## amorphous In-Ga-Zn oxide (In:Ga:Zn = 3:2:1), In atom (bonded to 6 O; 3.40 Å from the defect) (the higher in shift of 2 such) at an O vacancy holding one H (charge +1; as H on metal; the missing O was bonded to 2 In and 1 Ga; nearest metals In at 1.9 Å, In at 2.1 Å, Ga at 2.7 Å, Ga at 3.1 Å and Ga at 3.4 Å)
r2SCAN meta-GGA results
remark: not checked against measurements; a learned potential made the glass; without the cell's charged background, about 0.2 eV higher per unit of positive charge; with the core hole its sign may differ
initial-state In 1s binding-energy shift (relative to its element's mean in the defect-free film): -0.20 eV
initial-state In 1s binding-energy shift (relative to the same atom without the defect): -0.08 eV

## a-InZnO (In:Zn = 2:1), In atom (bonded to 6 O; 3.67 Å from the defect) at interstitial H (charge -1; as a hydroxyl; nearest metals Zn at 2.3 Å, Zn at 2.4 Å, Zn at 2.7 Å, In at 2.7 Å and In at 3.0 Å)
r2SCAN meta-GGA results
remark: not checked against measurements; a learned potential made the glass; it may ionize in a larger cell; metals trap two of the electrons, and in HSE06 such forms are almost never as stable as charge +1; without the cell's charged background, about 0.2 eV higher per unit of positive charge; with the core hole its sign may differ
initial-state In 1s binding-energy shift (relative to its element's mean in the defect-free film): 0.04 eV
initial-state In 1s binding-energy shift (relative to the same atom without the defect): 0.03 eV

## a-InGaO (In:Ga = 1:2), In atom (bonded to 5 O; to 6 O without the defect; 1.99 Å from the defect) at an O vacancy (charge 0; the missing O was bonded to 3 In and 1 Ga; nearest metals Ga at 1.8 Å, In at 2.0 Å, In at 2.0 Å, In at 2.8 Å and In at 3.6 Å)
r2SCAN meta-GGA results
remark: not checked against measurements; a learned potential made the glass; with the core hole its sign may differ
initial-state In 1s binding-energy shift (relative to its element's mean in the defect-free film): 0.28 eV
initial-state In 1s binding-energy shift (relative to the same atom without the defect): 0.28 eV

## a-InZnO (In:Zn = 1:1), In atom (bonded to 5 O; 2.96 Å from the defect) at an O vacancy holding one H (charge +1; as H on metal; the missing O was bonded to 1 In and 3 Zn; nearest metals Zn at 2.0 Å, In at 2.2 Å, Zn at 2.3 Å, In at 3.0 Å and Zn at 3.1 Å)
r2SCAN meta-GGA results
remark: not checked against measurements; a learned potential made the glass; includes a lasting rearrangement of the glass; without the cell's charged background, about 0.2 eV higher per unit of positive charge; with the core hole its sign may differ
initial-state In 1s binding-energy shift (relative to its element's mean in the defect-free film): -0.01 eV
initial-state In 1s binding-energy shift (relative to the same atom without the defect): 0.11 eV